Simulation summary

r²SCAN with half a core hole gives an O atom (neighbours Ga at 2.03 Å (which has 5 O), In at 2.11 Å (6 O), In at 2.16 Å (6 O)) in In-Ga-Zn oxide (amorphous, 10:1:1 metal atomic ratio) (defect-free, quenched sample 6, rearranged to a lower form, 1 eV broadening, energy scale calibrated to ZnO's measured peak) (remark: not checked against measurements; a learned potential made the glass) an O K-edge σ_abs at peak 1 of 5 of 1.18 Mb, a X-ray absorption cross-section σ at the 2nd of 5 O K-edge peaks of 0.83 Mb, a σ_abs at the 3rd of 5 O K-edge peaks of 0.61 Mb, an O K-edge absorption cross section at the 4th of 5 peaks of 0.61 Mb and an O K-edge absorption cross section at the 5th of 5 peaks of 0.51 Mb.
r²SCAN+rVV10 gives the band of the Si-O stretch of O bonded to In and Si (one mode per cell) at the reacting site after the step In-O-H* + HfCl4 → In-O-HfCl3* + HCl (earlier: InMe3 binds at O-H and loses Me as CH4, then H2O replaces the grafted group's Me with OH, releasing CH4 (twice)) on OH-terminated α-cristobalite SiO₂(101) with 4.9 single Si-OH groups per nm² (1.6 nm² cell) (remark: the product may have lower forms) an average interatomic distance in the bonds that stretch of 1.590 Å, a bond-projected interatomic force constant in Cartesian coordinates of 31.8 eV/Å² and a relative weight of the specified vibration in the band of 79 %.
DFT (r2SCAN) gives the Cd interstitial (Cdᵢ) in hafnium(IV) carbide (Fm3̄m, no. 225) (remark: not checked against measurements; it pushes an atom of C off its site) an E_sol(Cd) vs. bulk Cd of 9.49 eV.
DFT (r2SCAN) predicts that an O atom (bonded to 5 Zn; to 4 Zn without the defect; 3.20 Å from the defect) at interstitial H (charge +1; as a hydroxyl; nearest metals Zn at 2.4 Å, Zn at 2.5 Å, Ga at 2.6 Å, Zn at 2.7 Å and Ga at 3.4 Å) in amorphous Ga-Zn oxide (Ga:Zn = 1:2) (remark: such values missed their lab check; a learned potential made the glass; includes a lasting rearrangement of the glass) has a NQCC C_Q for ¹⁷O of 1.72 MHz and a quadrupole asymmetry parameter η of 0.06.
DFT-PBEsol gives amorphous Ru₅₄Ta₃₆C₁₀ (a-Ru₅₄Ta₃₆C₁₀) (melt-quenched) (remark: a learned potential made the glass) a C–C distance of closest approach of 2.85 Å, a smallest distance between carbon and tantalum atoms of 2.08 Å, a smallest distance between carbon and ruthenium atoms of 1.94 Å, a Ta–Ta distance of closest approach of 2.64 Å, a smallest distance between tantalum and ruthenium atoms of 2.36 Å and a Ru–Ru distance of closest approach of 2.38 Å.
hybrid DFT (HSE06) gives Al on C's site next to Mg on C's site in C (Fd-3m) (charge 0, spin 1/2, about Cs symmetry, nucleus: C with 4 C at 1.50 to 1.56 Å, 1.5 Å from the atom with the most spin, mean of 2 alike) a smallest-magnitude principal value of the ¹³C hyperfine tensor of -3.11 MHz, a principal ¹³C hyperfine coupling constant of intermediate magnitude of -7.34 MHz, a largest-magnitude principal component of the carbon-13 HFC tensor of -7.87 MHz and a core-polarization contribution to the ¹³C isotropic hyperfine coupling constant of -0.16 MHz.
RPBE//r²SCAN+rVV10 gives the reaction O-H* + AlMe3 → O-AlMe2* + CH4 (first ligand exchange) on hydroxyl-terminated hexagonal La₂O₃(0001) with a surface OH density of 10.0 nm⁻² (1.20 nm² cell) (remark: r2SCAN+rVV10 missed its lab check on barriers) an activation energy from the adsorbed state of 0.83 eV and a transition-state energy relative to the separated reactants of -0.25 eV.
r²SCAN with HSE06 band edges predicts that Be replacing Zn (Be_Zn) in ordered Mg₀.₁₂₅Zn₀.₈₇₅Se (F4̄3m, no. 216) (an ordered alloy, on the 24g site with 4 Se neighbours at a mean 2.46 Å) has an only stable charge state q of 0.00 e.
TASK on r²SCAN geometries gives GaN (space group P63mc) doped with 1.2×10²¹ cm⁻³ Hg (2.78% of the Ga sublattice) (periodic array of neutral dopants, at the undoped r2SCAN lattice, no spin-orbit coupling) (remark: not checked against measurements; its carriers are neither clearly free nor bound) a total magnetic moment per dopant of 1 μ_B, a local magnetization on Hg of 0.08 μ_B and a magnetization on the sites adjacent to Hg of 0.51 μ_B.
DD-PBE0 on HSE06 geometries predicts that Os replacing Sn (Os_Sn) in rutile tin(IV) oxide (charge +3, spin 1/2, about D2h symmetry, nucleus: Os with 6 O at 1.85 to 1.89 Å, part of the defect and with the most spin) (remark: transition-metal guests' couplings missed their lab check; much of the isotropic part may be the PAW potential's error; the PAW potential made test molecules' isotropic parts too large; the orbital term is left out, and may be large; the isotropic part lacks core polarization) has an A_iso(¹⁸⁹Os) of -261 MHz.
hybrid DFT (HSE06) gives the C–Fe complex (C_O–Fe_Ga) in β-gallium sesquioxide (charge +1, spin 2, on the Ga site with 6 O at a mean 2.00 Å and the O site with 3 Ga at a mean 1.87 Å, about Cs symmetry, nucleus: O with 3 Ga at 1.83 to 2.08 Å and 1 Fe at 2.10 Å, 2.1 Å from the atom with the most spin, mean of 2 alike) (remark: may be spin-contaminated) a p contribution to the site's PAW-sphere spin magnetisation of 0.032 electrons.
ωB97M-V/SMD//B3LYP-D4 gives Si–N bond cleavage by aqueous OH⁻ in the silicon nitride cluster model SiF₃-NHSiH₃ (2 further explicit waters, etchant at 1 mol/L, associative path) (remark: this method missed its lab check; the change with temperature is unreliable; ωB97M-V's Si-N barriers are far below those from measured etch rates) an overall free-energy barrier ΔG‡ (80 °C, largest climb from the reactants or any earlier minimum) of 64.3 kJ/mol and a per-bond log10 TST rate (rate in s⁻¹) for 1 M etchant at T = 80 °C of 3.4.
DFT (r2SCAN) gives an O atom (bonded to 1 In, 1 Ga and 2 Zn; 3.31 Å from the defect) at interstitial H (charge -1; as a hydroxyl; nearest metals Ga at 2.3 Å, Zn at 2.4 Å, In at 2.7 Å, Zn at 2.8 Å and In at 2.9 Å) in In-Ga-Zn oxide (amorphous, 5:1:3 metal atomic ratio) (remark: not checked against measurements; a learned potential made the glass; it may ionize in a larger cell; metals trap two of the electrons, and in HSE06 such forms are almost never as stable as charge +1; includes a lasting rearrangement of the glass; without the cell's charged background, about 0.2 eV higher per unit of positive charge; with the core hole its sign may differ) an O 1s BE shift (initial state only) vs. mean O BE of the defect-free film of 0.00 eV and a ΔEB(O 1s, initial state) with respect to the same site in the defect-free cell of 0.46 eV.
HSE06 on r²SCAN+rVV10 geometries predicts that Hf₀.₅Zr₀.₅O₂ in the antipolar Pbca structure, dual-substituted on the cation sublattice with 9.38% Sc and 9.38% V (stress-free, one quasi-random Hf13Zr13Sc3V3O64 cell) (remark: not checked against measurements) has a calculated E_gap (counting any defect levels) of 3.1 eV.
HSE06 on r²SCAN geometries predicts that an In atom (bonded to 5 O; 3.87 Å from the defect) at interstitial H (charge +1; as a hydroxyl; nearest metals Zn at 2.3 Å, Ga at 2.5 Å, In at 2.6 Å, In at 3.4 Å and In at 3.4 Å) in In-Ga-Zn oxide (amorphous, 4:1:1 metal atomic ratio) (remark: such values missed their lab check, which had only other elements; a learned potential made the glass; includes a lasting rearrangement of the glass) has a ¹¹⁵In nuclear quadrupole coupling constant (C_Q) of 199 MHz.
binary-encounter-Bethe (BEB) theory on G0W0 levels//ωB97X-D3(BJ) gives gaseous SiPh(OMe)3 (name: trimethoxy(phenyl)silane) (remark: not checked against measurements) a σ_ion (total, electron impact, 10 eV) of 0.251 Å², a σ_ion (total, electron impact, 12 eV) of 1.28 Å², a σ_ion (total, electron impact, 15 eV) of 4.19 Å², a σ_ion (total, electron impact, 20 eV) of 10.7 Å², a σ_ion (total, electron impact, 30 eV) of 20.5 Å² and a σ_ion (total, electron impact, 50 eV) of 29.0 Å².
LAK on r²SCAN geometries predicts that an O atom (bonded to 1 Ga and 2 Zn; to 1 Ga and 3 Zn without the defect; 3.54 Å from the defect) at an O vacancy (charge +2; the missing O was bonded to 4 Zn; nearest metals Zn at 1.6 Å, Zn at 1.9 Å, Zn at 2.2 Å, Zn at 2.5 Å and Zn at 3.1 Å) in amorphous Ga-Zn-O with Ga:Zn = 1:5 (remark: such values missed their lab check; a learned potential made the glass; includes a lasting rearrangement of the glass) has a NQCC C_Q for ¹⁷O of 3.64 MHz.
r²SCAN molecular dynamics predicts that one impact of a neutral 25 eV Ne atom on F-Si(100)(2×1) with one Si-F bond on each dimer atom (incident along the normal, on a line that passes 1.31 Å from Si 2.5 Å below the top and 0.63 Å from Si 3.9 Å below the top, slab at 0 K, depths below the host's highest atom, negative above it) (remark: one trajectory, not a mean) has a projectile depth after 26.3 fs of 0.46 Å, a projectile depth after 30.7 fs of 1.11 Å, a projectile depth after 45.9 fs of 2.77 Å, a projectile depth after 69.8 fs of 2.49 Å, a projectile depth after 214.7 fs of 3.55 Å and a projectile depth after 343.7 fs of 3.03 Å.
PBE0-D3(BJ)/SMD//B3LYP-D4 gives the Zr–N bond-breaking reaction of ZrF₃-NHZr(OH)₃ (a cluster representing an oxidized zirconium nitride surface) with F⁻ in water (3 further explicit waters, etchant at 1 mol/L, a path on which the metal first binds the new group) (remark: this method missed its lab check; the metal has fewer neighbors than in many solids, so may react far more easily than its film; the metal may hold too few waters; ωB97M-V's barriers on metals are below measured ones; forms with a further bridge, which can be much lower, were left out) a per-bond log10 TST rate (rate in s⁻¹) for 1 M etchant at T = 25 °C of 0.4.
PBEsol on HSE06 geometries predicts that Pd replacing Ga (Pd_Ga) in gallium mononitride (charge -1, spin 1, about Cs symmetry) has a total gallium spin population of 0.09 electrons, a total nitrogen spin population of 0.88 electrons and a total palladium spin population of 1.03 electrons.
r²SCAN+rVV10 predicts that zinc- and silicon-codoped wurtzite AlN, with 16.7% and 16.7% of cation sites occupied, respectively ((0001) film at -3% biaxial strain, one quasi-random Al32Zn8Si8N48 cell, uniform polarization reversal through the layered hexagonal structure) (remark: this method missed its lab check; real films switch at far lower fields) has a forward-switching intrinsic Ec, from the steepest gradient of the energy–polarization path of 61.3 MV/cm and a theoretical intrinsic coercivity from the steepest slope of the polarization-reversal path, backward of 63.4 MV/cm.
HSE06 ΔSCF on r²SCAN+rVV10 geometries gives an I atom (bonded to Hf, and to Hf of the surface) of intact adsorbed HfI4 on fluorinated (1̄11) facet of m-HfO₂ (θ_F = 18.3 nm⁻²) (coverage 0.76 per nm²) (remark: its lab check passed, but had no case like this; the surface is metastable, as it has a lower form; at best metastable, as a reacted form is lower; a bond of the surface opens) an I 3d5/2 BE (vs. E_vac of the adsorbate-free surface, one-point calibration to experiment) of 625.52 eV.
DFT-PBEsol gives carborundum (F4̄3m, no. 216) (in shear on (001) along [110], other stresses relaxed) a shear component of the Cauchy stress at an imposed shear strain of 1.4% of 3.41 GPa, a shear component of the Cauchy stress at an imposed shear strain of 3.5% of 8.49 GPa, a shear component of the Cauchy stress at an imposed shear strain of 7% of 16.7 GPa, a shear component of the Cauchy stress at an imposed shear strain of 10.5% of 24.5 GPa, a shear component of the Cauchy stress at an imposed shear strain of 14% of 31.7 GPa and a shear component of the Cauchy stress at an imposed shear strain of 17.5% of 37.9 GPa.
r²SCAN on HSE06 geometries gives the Ti–vacancy complex (Ti_Mg–V_Mg) in magnesium monoxide (charge -2, spin 1, about C2v symmetry, nucleus: O with 5 Mg at 2.02 to 2.11 Å and 1 Ti at 2.20 Å, 2.2 Å from the atom with the most spin, mean of 2 alike) a ¹⁷O quadrupole coupling constant of -0.28 MHz and a local spin population from Voronoi analysis of 0.060 electrons.
r²SCAN+rVV10 gives a gain peak (mostly the umbrella of CH3 bonded to Pt; the higher in wavenumber of 2 such) in the infrared difference spectrum (after less before, reacting groups only, field normal to the surface, 20 cm-1 line width) of the step Pt(MeCp)Me3 → C9H15Pt* + H* (Pt(MeCp)Me3 dissociates at a C-H bond of the ring's methyl) on Ru(0001), with a quarter layer of O in hcp hollows (2×2) (1.0 nm² cell) (remark: not checked against measurements; the product may have lower forms) a ΔIIR gained per cell (equal-height single line) of 31 km/mol.
PBEsol on HSE06 geometries predicts that La on Zr's site next to interstitial H in monoclinic ZrO2 (P21/c) (charge -1, spin 1/2, about C1 symmetry) (remark: this charge is never the stable one) has a total hydrogen spin population of 0.02 electrons, a total lanthanum spin population of 0.01 electrons, a total oxygen spin population of 0.33 electrons and a total zirconium spin population of 0.64 electrons.
RPBE//rev-vdW-DF2 predicts that adsorbed AlH(CH₃)Cl → adsorbed Al(CH₃)Cl + adsorbed H on θ-CuAl₂(101) with Al/Cu termination (remark: this method puts whole depositions too far uphill) has a reaction energy relative to isolated adsorbed species, without coadsorbate interactions of -0.16 eV.
DFT (r2SCAN) predicts that a Zn atom (neighbours O at 1.92, 1.99 and 2.00 Å; H at 1.58 Å; nearest metal In at 3.02 Å; 1.58 Å from the defect) at an O vacancy with one H 3.7 Å away (charge -1; as H on metal; the missing O was bonded to 1 In, 1 Ga and 2 Zn; the metals nearest to the vacant site are Zn at 1.6 Å, In at 2.0 Å, In at 2.2 Å, Zn at 2.3 Å and Ga at 3.0 Å) in In-Ga-Zn oxide (amorphous, 4:2:3 metal atomic ratio) (remark: such values missed their lab check; a learned potential made the glass; it may ionize in a larger cell; metals trap two of the electrons, and in HSE06 such forms are almost never as stable as charge +1) has a nuclear quadrupole coupling constant C_Q of ⁶⁷Zn of -20.1 MHz and a quadrupole asymmetry parameter η of 0.57.
rev-vdW-DF2 predicts that the transition state for diffusion of N into the Al/Ir-terminated IrAl(110) surface (the most weakly bound atom of an adsorbed layer of 5.9 N atoms/nm² (3 per cell), with the others left on the surface, between its most stable site on the surface and that up to 2.15 Å deep) (remark: the layer reconstructs the surface, and other reconstructions may be lower; the saddle leads to a state with another adatom moved) has a maximum host-atom displacement induced by all N atoms in the cell of 1.08 Å and a host-lattice strain energy per cell due to all N atoms of 2.44 eV.
LAK on r²SCAN geometries gives an O atom (bonded to 3 Ga; to 3 Ga and 1 Zn without the defect; 3.07 Å from the defect) at an O vacancy (charge +2; the missing O was bonded to 1 In, 1 Ga and 1 Zn; nearest metals Ga at 2.0 Å, Zn at 2.3 Å, In at 2.8 Å, Ga at 3.1 Å and Zn at 3.1 Å) in In-Ga-Zn oxide (amorphous, 1:4:1 metal atomic ratio) (remark: such values missed their lab check; a learned potential made the glass; includes a lasting rearrangement of the glass) a NQCC C_Q for ¹⁷O of 5.46 MHz.
HSE06 on r²SCAN geometries predicts that an O atom (bonded to 3 In and 1 Ga; 2.60 Å from the defect) at an O vacancy with one H 2.8 Å away (charge -1; as H on metal; the missing O was bonded to 3 In and 1 Ga; the metals nearest to the vacant site are Ga at 1.4 Å, In at 2.0 Å, In at 2.5 Å, In at 3.6 Å and Ga at 3.9 Å) in amorphous In-Ga-Zn oxide (In:Ga:Zn = 3:1:1) (remark: such values missed their lab check; a learned potential made the glass; metals trap two of the electrons, and in HSE06 such forms are almost never as stable as charge +1) has a NQCC C_Q for ¹⁷O of -2.97 MHz.
r²SCAN+rVV10 gives sulfur-substituted Zn₀.₆₇Mg₀.₃₃O in the wurtzite structure at an anion-site concentration of 8.33% (stress-free, one quasi-random Zn32Mg16O44S4 cell) an effective coordination number of O of 4.0 and a mean bond length around O of 1.976 Å.